Relaxed structures from a DFT study of the reaction AlH3(N(CH3)3)* → AlH3* + N(CH3)3* on Al/Sc-terminated Al3Sc(111) precovered with 6.9 Cl per nm²

They can include metastable forms and reference structures, such as a clean host or a free molecule. Learned potentials proposed many of the starting structures, and made any amorphous part.

A slab (Al48Cl8Sc16), relaxed in rev-vdW-DF2 with the first 32 atoms held:
72
Lattice="11.5808 0 0 -5.7904 10.0292 0 0 0 27.5" pbc="T T F"
Sc 0 0 6
Al 2.895 0 6
Sc 5.79 0 6
Al 8.686 0 6
Al -1.448 2.507 6
Al 1.448 2.507 6
Al 4.343 2.507 6
Al 7.238 2.507 6
Sc -2.895 5.015 6
Al 0 5.015 6
Sc 2.895 5.015 6
Al 5.79 5.015 6
Al -4.343 7.522 6
Al -1.448 7.522 6
Al 1.448 7.522 6
Al 4.343 7.522 6
Al 1.448 0.836 8.364
Al 4.343 0.836 8.364
Al 7.238 0.836 8.364
Al 10.133 0.836 8.364
Sc 0 3.343 8.364
Al 2.895 3.343 8.364
Sc 5.79 3.343 8.364
Al 8.686 3.343 8.364
Al -1.448 5.85 8.364
Al 1.448 5.85 8.364
Al 4.343 5.85 8.364
Al 7.238 5.85 8.364
Sc -2.895 8.358 8.364
Al 0 8.358 8.364
Sc 2.895 8.358 8.364
Al 5.79 8.358 8.364
Al -0.008 1.675 10.673
Sc 2.866 1.682 10.706
Al 4.305 4.176 10.748
Al 7.261 4.192 10.693
Al -4.36 9.21 10.694
Al 1.421 9.233 10.676
Al 4.322 9.193 10.745
Al 5.798 1.664 10.761
Al -1.475 4.202 10.769
Al 1.431 4.2 10.802
Al -2.901 6.699 10.771
Sc 0.015 6.726 10.751
Al 2.929 6.664 10.757
Sc 5.816 6.684 10.784
Al -1.473 9.208 10.779
Sc 8.694 1.681 10.87
Al 5.807 4.867 12.949
Al 1.569 7.637 12.926
Al 4.328 2.494 13.02
Al -2.998 10.022 13.045
Sc 11.543 0.024 13.056
Al 1.341 2.45 13.053
Al -0.031 5.055 13.064
Al -1.484 7.546 13.075
Al 4.386 7.507 13.113
Al 2.899 9.942 13.132
Al 7.134 2.543 13.153
Al -1.341 2.612 13.161
Sc 8.649 5.05 13.234
Al -4.326 7.643 13.207
Sc -0.023 10.022 13.215
Sc 2.887 5.018 13.275
Cl 3.266 3.059 15.024
Cl 10.027 0.028 15.111
Cl 0.983 5.462 15.069
Cl 4.203 6.376 15.108
Cl -0.784 8.463 15.105
Cl 6.671 1.42 15.156
Cl 9.424 3.51 15.154
Cl 7.699 6.46 15.174
